Simulation summary

Within r2SCAN meta-GGA, BeO4Rh2 (space group Fd-3m, No. 227) is found to have a shear modulus of 105 GPa and a Young's modulus of 272 GPa.

Within r²SCAN+rVV10, BeCdAs4 (space group Pc) is found to have a shear modulus of 33 GPa and a Young's modulus of 84 GPa.

C2LiSi (space group I-4m2, No. 119) was studied in r2SCAN meta-GGA, where its shear modulus equals 37 GPa and its Young's modulus equals 96 GPa.

W5Mo4Re3C12 (space group P-6) was studied in r2SCAN meta-GGA, where its shear modulus equals 298 GPa and its Young's modulus equals 718 GPa.

Within r2SCAN meta-GGA, Be2MgO10Sc2Ti2 (space group P21/c, No. 14) is found to have a shear modulus of 103 GPa and a Young's modulus of 261 GPa.

Within r²SCAN+U, Ba2FeWO6 (space group I4/mmm) is found to have a shear modulus of 62 GPa and a Young's modulus of 162 GPa.

Within r²SCAN+U, Au4WO5 (space group I-4) is found to have a shear modulus of 6 GPa and a Young's modulus of 16 GPa.

Within r²SCAN+rVV10, Cd4Te3S (space group Pmm2) is found to have a shear modulus of 14 GPa and a Young's modulus of 38 GPa.

Within r²SCAN+rVV10, Lu5OSn3 (space group P63/mcm, No. 193) is found to have a shear modulus of 62 GPa and a Young's modulus of 151 GPa.

Within r²SCAN+rVV10, Ga2Se5 (space group P21212, No. 18) is found to have a shear modulus of 19 GPa and a Young's modulus of 47 GPa.

Cs2Ir2AlAs2Se2 (space group P-4m2) was studied in r2SCAN meta-GGA, where its shear modulus equals 32 GPa and its Young's modulus equals 79 GPa.

Within r2SCAN meta-GGA, HfNa12O6 (space group R-3, No. 148) is found to have a shear modulus of 15 GPa and a Young's modulus of 37 GPa.

Within r2SCAN meta-GGA, fluorite CdF2 (space group Fm-3m) is found to have a shear modulus of 35 GPa and a Young's modulus of 94 GPa. When CdF2 (Fm-3m) is measured, the shear modulus is 33 GPa.

Al9Ga6Li4Zr (space group R-3m, No. 166) was studied in r2SCAN meta-GGA, where its shear modulus equals 46 GPa and its Young's modulus equals 115 GPa.

Within r²SCAN+U, CuMg5O6 (space group Pmma, No. 51) is found to have a shear modulus of 119 GPa and a Young's modulus of 288 GPa.

MgO4SrZn2 (space group Pmn21, No. 31) was studied in r2SCAN meta-GGA, where its shear modulus equals 31 GPa and its Young's modulus equals 85 GPa.

Within r2SCAN meta-GGA, Ta2Fe3Co (space group P63/mmc) is found to have a shear modulus of 90 GPa and a Young's modulus of 233 GPa.

Within r2SCAN meta-GGA, Al2MnNi (space group P4/mmm, No. 123) is found to have a shear modulus of 84 GPa and a Young's modulus of 202 GPa.

Sn5Te6 (space group R-3m, No. 166) was studied in r2SCAN meta-GGA, where its shear modulus equals 10 GPa and its Young's modulus equals 28 GPa.

Within r2SCAN meta-GGA, AuBi8Hf4Pb2Rh9Zr6 (space group P-4, No. 81) is found to have a shear modulus of 55 GPa and a Young's modulus of 145 GPa.

Within r²SCAN+rVV10, Al2As4MgSn (space group I-4, No. 82) is found to have a shear modulus of 34 GPa and a Young's modulus of 86 GPa.

Within r2SCAN meta-GGA, Ag6Ge4P12SSi6 (space group I-43m, No. 217) is found to have a shear modulus of 25 GPa and a Young's modulus of 68 GPa.

ReAl2Sn (space group P21/c) was studied in r2SCAN meta-GGA, where its shear modulus equals 71 GPa and its Young's modulus equals 177 GPa.

Within r2SCAN meta-GGA, CoMnRuSb (space group F-43m, No. 216) is found to have a shear modulus of 76 GPa and a Young's modulus of 200 GPa.

Within r²SCAN+rVV10, Al2As2MgSe (space group Pmn21, No. 31) is found to have a shear modulus of 32 GPa and a Young's modulus of 84 GPa.

SiTiY (space group P4/nmm, No. 129) was studied in r²SCAN+rVV10, where its shear modulus equals 61 GPa and its Young's modulus equals 151 GPa.

Within r2SCAN meta-GGA, Y2HfN3 (space group Immm) is found to have a shear modulus of 152 GPa and a Young's modulus of 364 GPa.

Within r²SCAN+rVV10, strontium peroxide (SrO2) (space group C2/c, No. 15) is found to have a shear modulus of 24 GPa and a Young's modulus of 63 GPa.

Within DFT (PBEsol), B2NiTa (space group C2/m, No. 12) is found to have a shear modulus of 190 GPa and a Young's modulus of 469 GPa.

Within r²SCAN+rVV10, As2SbSe6 (space group C2/c, No. 15) is found to have a shear modulus of 18 GPa and a Young's modulus of 45 GPa.

Within r²SCAN+U, nickel germanate (Ni2GeO4) (space group Fd-3m, No. 227) is found to have a shear modulus of 91 GPa and a Young's modulus of 239 GPa.

antiperovskite Sc3InN (space group Pm-3m) was studied in r2SCAN meta-GGA, where its shear modulus equals 89 GPa and its Young's modulus equals 212 GPa.